DFT results

| Compound | Functional | Remark | Singlet–triplet gap (ET − ES) [kJ mol⁻¹] |
|---|---|---|---|
| gaseous IrH(CH3)Cl3 | PBE0-D3(BJ)//ωB97X-D3(BJ) | a species has a lower, rearranged form; strong spin-orbit coupling is left out | 8.5 |
| gaseous Rh(NH2)2Cl | ωB97M-V//ωB97X-D3(BJ) | - | 32.0 |
| gaseous Mo(N(CH3)2)3(HCOO) | r²SCAN-D4//ωB97X-D3(BJ) | - | 0.3 |